Simulation summary

formula	system	theory	remark	change in apparent activation energy relative to the clean surface, both measured from the gas phase [eV]
the reaction RhCp(CO)2* → RhCp(CO)* + CO* on Rh(111) precovered with 5.7 CO per nm²	1.57 nm² cell	optB88-vdW//rev-vdW-DF2	the same calculation in rev-vdW-DF2 missed its lab check on clean surfaces' barriers; the clean surface's value is doubtful	-0.32
H2O* → OH* + H* on Ir(111) precovered with 7.8 CO/nm²	periodic surface cell of 1.03 square nanometres	optB88-vdW//rev-vdW-DF2	the same calculation in rev-vdW-DF2 missed its lab check on clean surfaces' barriers; the layer rearranges into a higher form than its reference, and a lower one may exist; it binds differently on the clean surface	0.32
dissociation of adsorbed (CH3)2NNH2 to adsorbed N(CH3)2 and NH2 on the Mo(110) surface with NH preadsorbed at a coverage of 10.7 nm⁻²	periodic surface cell of 1.12 square nanometres	RPBE//rev-vdW-DF2	it binds differently on the clean surface; further bonds break past the saddle	1.50
reaction Ru(EtCp)(dmpd)* → Ru(dmpd)* + (EtCp)* on Ru(10-15) precovered with 5.9 NH per nm²	1.69 nm² cell, dmpd: 2,4-dimethylpentadienyl	RPBE//rev-vdW-DF2	the barrier may be far too high, as the path may not begin at the reactant's lowest pose; the saddle has no imaginary mode on a rigid slab; the layer rearranges into a higher form than its reference, and a lower one may exist; the search may have missed a lower arrangement of the layer; the clean surface's value is doubtful; it binds differently on the clean surface	2.86